Simulation summary

According to DFT-r2SCAN, ZrAg₃ [Pmmn, #59] (remark: metallic, and in good metals electrons carry most of the heat) has a ratio of bulk modulus to shear modulus of 3.18, a longitudinal speed of sound of 4.24 km s⁻¹, a vt of 2.00 km s⁻¹, a mean sound velocity vm of 2.25 km s⁻¹, a ΘD of 254 K and a κ_min of 0.66 W m⁻¹ K⁻¹.

According to DFT-r2SCAN, Ca4Ni2RhC5 [C2/m] (remark: metallic, and in good metals electrons carry most of the heat) has a ratio of bulk modulus to shear modulus of 2.85, a longitudinal speed of sound of 5.80 km s⁻¹, a vt of 2.84 km s⁻¹, a mean sound velocity vm of 3.18 km s⁻¹, a ΘD of 376 K and a κ_min of 1.0 W m⁻¹ K⁻¹.

At the r2SCAN+U level, V₅O₁₂ [P2₁/c, #14] shows a ratio of bulk modulus to shear modulus of 1.40, a longitudinal speed of sound of 5.63 km s⁻¹, a vt of 3.40 km s⁻¹, a mean sound velocity vm of 3.76 km s⁻¹, a ΘD of 457 K and a κ_min of 1.2 W m⁻¹ K⁻¹.

At the DFT-r2SCAN level, TaMoFe₄ [F-43m, #216] (remark: metallic, and in good metals electrons carry most of the heat) shows a ratio of bulk modulus to shear modulus of 1.80, a longitudinal speed of sound of 5.82 km s⁻¹, a vt of 3.29 km s⁻¹, a mean sound velocity vm of 3.66 km s⁻¹, a ΘD of 460 K and a κ_min of 1.2 W m⁻¹ K⁻¹.

According to DFT-r2SCAN, TiCuP [Pnma, #62] (remark: metallic, and in good metals electrons carry most of the heat) has a ratio of bulk modulus to shear modulus of 1.95, a longitudinal speed of sound of 6.82 km s⁻¹, a vt of 3.77 km s⁻¹, a mean sound velocity vm of 4.20 km s⁻¹, a ΘD of 531 K and a κ_min of 1.4 W m⁻¹ K⁻¹.

At the DFT-r2SCAN level, Y₃CoGa₅ [P-62m, #189] (remark: metallic, and in good metals electrons carry most of the heat) shows a ratio of bulk modulus to shear modulus of 1.43, a longitudinal speed of sound of 5.17 km s⁻¹, a vt of 3.11 km s⁻¹, a mean sound velocity vm of 3.44 km s⁻¹, a ΘD of 383 K and a κ_min of 0.89 W m⁻¹ K⁻¹.

At the DFT-r2SCAN level, Ni2PdPt2 [C2/m] (remark: metallic, and in good metals electrons carry most of the heat) shows a ratio of bulk modulus to shear modulus of 2.84, a longitudinal speed of sound of 4.56 km s⁻¹, a vt of 2.23 km s⁻¹, a mean sound velocity vm of 2.51 km s⁻¹, a ΘD of 313 K and a κ_min of 0.88 W m⁻¹ K⁻¹.

At the DFT-r2SCAN level, Pb3Si2O7 [R-3c] shows a ratio of bulk modulus to shear modulus of 2.08, a longitudinal speed of sound of 2.69 km s⁻¹, a vt of 1.46 km s⁻¹, a mean sound velocity vm of 1.63 km s⁻¹, a ΘD of 191 K and a κ_min of 0.49 W m⁻¹ K⁻¹.